DFT results

[DFT (r2SCAN)] Sc4SnAsTe2 (space group P2/m): resistivity times mean free path along worst axis = 29.1 ×10⁻¹⁶ Ω m²
[r²SCAN+SOC] K2PO3F (space group Pnma): valence spin splitting = 0.00 meV, valence spin splitting coefficient α = 0.00 eV Å, conduction spin splitting = 0.00 meV, conduction spin splitting coefficient α = 0.00 eV Å
[DFT (r2SCAN)] ScVRh2Sb2 (space group Pmn21): electron mass (along c) = 0.94 m_e, electron mass (along a) = 1.1 m_e, electron mass (along b) = 5.7 m_e
[DFT (r2SCAN)] AgIn4Ga5 (space group C2): nearest neighbours (Ga–Ga) = 2.66 Å, nearest neighbours (Ag–Ga) = 2.77 Å, nearest neighbours (In–Ga) = 2.88 Å
[DFT (r2SCAN)] Zr12AgIn3 (space group P4/mmm): reflectance (450 nm) = 51 %, reflectance (550 nm) = 57 %, reflectance (633 nm) = 60 %, reflectance (650 nm) = 61 %
[r²SCAN+U] Tl2CdMnF6 (space group Fm-3m): sizes of spin moments (with spin-orbit coupling, Mn) = 4.24 μB
[DFT (r2SCAN)] SrRh2Sn2 (space group I4/mmm): resistivity times mean free path along worst axis = 24.2 ×10⁻¹⁶ Ω m²
[r²SCAN+rVV10 shifted to the HSE06 gap] Rb2NbCl4F2 (space group C2/m): refractive index at long wavelengths = 1.69, electronic permittivity = 2.85, refractive index at 589 nm = 1.72, birefringence at long wavelengths = 0.093, birefringence at 589 nm = 0.111, onset of direct absorption at 1 per μm = 3.11 eV